Computed values

With HSE06, we obtain for S at the Se position in ordered MgSe₀.₅Te₀.₅ [R3m] (substituted fraction x = 1/16) a substitution energy of -0.09 eV. With TM, we obtain for Ir at the Ta position in M'-YTaO₄ [P2/c] (substituted fraction x = 1/4) (remark: doubtful: it includes the strain energy of another functional's geometry) a substitution energy of 9.14 eV.